{"formula": "MgZn₃S₄", "sg": "No. 161", "xc": "r²SCAN", "E_f [eV per atom]": -0.94}
{"formula": "DyFe₄Si₂", "sg": "No. 58", "xc": "r²SCAN", "E_f [eV per atom]": -0.40}
{"formula": "BiNi₂ScO₆", "sg": "No. 146", "xc": "r²SCAN+U", "E_f [eV per atom]": -1.84}
{"formula": "CoGaAl₂", "sg": "No. 8", "xc": "r²SCAN", "E_f [eV per atom]": -0.32}
{"formula": "Ba₂MoO₄", "sg": "No. 139", "xc": "r²SCAN", "E_f [eV per atom]": -2.71}
{"formula": "L21 Ni₂ZrSn", "xc": "r²SCAN", "E_f [eV per atom]": -0.50}
{"formula": "2H-YCuO2", "sg": "P63/mmc", "xc": "r²SCAN+U", "E_f [eV per atom]": -2.67}
{"formula": "TiIBr", "sg": "P3m1", "xc": "r²SCAN+D4", "E_f [eV per atom]": -1.14}
{"formula": "Ca₃Mg₂As₂S₂", "sg": "No. 166", "xc": "r²SCAN", "E_f [eV per atom]": -1.70}
{"formula": "Mg3NbO4", "sg": "I-43m", "xc": "r²SCAN", "E_f [eV per atom]": -2.64}
{"formula": "BaRuF₅", "sg": "No. 14", "xc": "r²SCAN", "E_f [eV per atom]": -2.92}
{"formula": "Mn₄Rh₂Cu₂N", "sg": "No. 139", "xc": "r²SCAN", "E_f [eV per atom]": -0.33}
{"formula": "ScNi₄Si₃", "sg": "No. 38", "xc": "r²SCAN", "E_f [eV per atom]": -0.67}
{"formula": "GeTcS3", "sg": "P21/c", "xc": "vdW-DF-cx", "E_f [eV per atom]": -0.49}
{"formula": "NbSeF2", "sg": "P4/mmm", "xc": "r²SCAN+rVV10", "E_f [eV per atom]": -2.17}
{"formula": "MnFe2F8", "sg": "Fmmm", "xc": "r²SCAN+U", "E_f [eV per atom]": -2.70}